Calculated properties

Formula & Space group & System & Theory & Remark & Result \\
\hline
WSSe & - & sheet & PBE+D3(BJ) & doubtful & EA 3.24 eV \\
PdNiSe₄ & P2/m & - & DFT-PBEsol & - & electronic DOS in a window of about ±0.4 eV centered on the Fermi energy 0.437 states/eV per atom \\
Li₂Al₃Ag₃ & Pmmn & superlattice with a 2 + 2 repeat & DFT (LDA) & - & calculated bandgap energy 0.00 eV \\
Cu₄O₂SeS & P2₁ & superlattice with a 2 + 2 repeat & DFT-PBEsol & doubtful & cell length b 4.498 angstrom; c-axis length 8.825 angstrom \\